Simulation summary

HSE06 predicts that the La$_\text{Hf}$–Si$_\text{Hf}$ center in HfSiO$_4$ in I4$_1$/amd (most favourable atomic arrangement for each defect charge) (remark: the pair may not be bound; the supercell may bias an open shell's anisotropy; it may have changed its form; not checked against measurements) has a (-2/-3) charge transition level above the VBM at -2% biaxial strain in the (001) plane of 6.192 eV.